| Compound | Theory | Remark | Static dielectric constant |
|---|---|---|---|
| Ta0.59La0.33Ge0.08Ox glass | r2SCAN | a learned potential made the glass | 18.2 |
| Y0.53Ta0.27Hf0.14Sr0.06Ox glass | r2SCAN | a learned potential made the glass | 19.8 |
| Si0.885N0.115:H glass (22 at.% H, 2.004 g/cc) | r2SCAN | a learned potential made the glass | 11.7 |
| SiKOx glass (Si:K = 79:21) | r2SCAN | a learned potential made the glass | 5.39 |
| Al0.43Na0.29Si0.28Ox glass | r2SCAN | a learned potential made the glass | 6.47 |
| Al-Zr-O-N glass (cation ratio Al:Zr = 91:9, N/(N+O) = 0.41) | r2SCAN | a learned potential made the glass | 11.0 |
| As–Se–S glass (17 at.% As, 78 at.% Se and 5 at.% S) | r2SCAN | a learned potential made the glass | 8.94 |
| LaTiOx glass (La:Ti = 89:11) | r2SCAN | a learned potential made the glass | 25.5 |
| In–Ge–Te–Se glass (18 at.% In, 16 at.% Ge, 11 at.% Te and 55 at.% Se) | r2SCAN | a learned potential made the glass | 14.3 |
| Sn0.49Al0.4In0.11Ox glass | r2SCAN | a learned potential made the glass | 12.8 |
| In0.52Zn0.25Zr0.13W0.1Ox glass | r2SCAN | a learned potential made the glass | 17.7 |
| SiN glass (3.029 g/cc) | r2SCAN | a learned potential made the glass | 10.8 |